First-principles data

orthorhombic SrLaPt2 (Amm2, #38)
functional: r2SCAN
mean interband ε2 from 800 to 2500 nm: 13

tetragonal FeNi2GaN (P4/mmm, #123)
functional: r2SCAN
mean interband ε2 from 800 to 2500 nm: 26

rhombohedral Ba2Pt6InAs (R-3m, #166)
functional: r2SCAN
mean interband ε2 from 800 to 2500 nm: 26

tetragonal YScAu4 (P4/mmm, #123)
functional: r2SCAN
mean interband ε2 from 800 to 2500 nm: 11

rhombohedral YMg2Au4In (R-3m, #166)
functional: r2SCAN
mean interband ε2 from 800 to 2500 nm: 45

tetragonal HfPt12Sn3 (P4/mmm, #123)
functional: r2SCAN
mean interband ε2 from 800 to 2500 nm: 24

tetragonal Hf3Pd2Zn (P4mm, #99)
functional: r2SCAN
mean interband ε2 from 800 to 2500 nm: 44

tetragonal YGa2 (I41/amd, #141)
functional: r2SCAN
mean interband ε2 from 800 to 2500 nm: 15

orthorhombic Ta5V (Cmcm, #63)
functional: r2SCAN
mean interband ε2 from 800 to 2500 nm: 46

orthorhombic TaRhIrPd (Pmmm, #47)
functional: r2SCAN
mean interband ε2 from 800 to 2500 nm: 30

Ta2RhSe6 (C2/m)
functional: r²SCAN+rVV10
mean interband ε2 from 800 to 2500 nm: 6.9

tetragonal Ti5Ga11 (P4mm, #99)
functional: r2SCAN
mean interband ε2 from 800 to 2500 nm: 34

orthorhombic Rh6CuAl5 (Cmmm, #65)
functional: r2SCAN
mean interband ε2 from 800 to 2500 nm: 24

monoclinic La2PdSi2 (C2/m, #12)
functional: r2SCAN
mean interband ε2 from 800 to 2500 nm: 25

orthorhombic CeCr2B6 (Immm, #71)
functional: r2SCAN
mean interband ε2 from 800 to 2500 nm: 48

tetragonal MoCrAl (I4mm, #107)
functional: r2SCAN
mean interband ε2 from 800 to 2500 nm: 27

monoclinic La4SnSeS2 (P2/m, #10)
functional: r²SCAN+rVV10
mean interband ε2 from 800 to 2500 nm: 13

tetragonal Ca2NbPt4Ge3 (P-4m2, #115)
functional: r2SCAN
mean interband ε2 from 800 to 2500 nm: 27

HfCu3Si2 (C2/m)
functional: r2SCAN
mean interband ε2 from 800 to 2500 nm: 31

tetragonal Li2ZnSn2 (I41/amd, #141)
functional: r2SCAN
mean interband ε2 from 800 to 2500 nm: 17

Y2RuGa3 (P63/mmc)
functional: r2SCAN
mean interband ε2 from 800 to 2500 nm: 30

Ti2Zn2Al7 (C2/m)
functional: r2SCAN
mean interband ε2 from 800 to 2500 nm: 39

TaNi2Te2S (P21/m)
functional: r²SCAN+rVV10
mean interband ε2 from 800 to 2500 nm: 12

Cu5In (Cmmm)
functional: r2SCAN
mean interband ε2 from 800 to 2500 nm: 9.1